DFT results

compound  symmetry  theory  permittivity at 633 nm (ε1)  permittivity at 633 nm (ε2)
Bi2 Cu1 Pd9  P4/mmm  DFT-r2SCAN  -8.3  30